Computed values

With r2SCAN, we obtain for monoclinic NiPdSe3 in P21/m, no. 11 an Im ε_inter at ħω = 3 eV of 9.5 and an Im ε_inter at ħω = 5 eV of 5.0.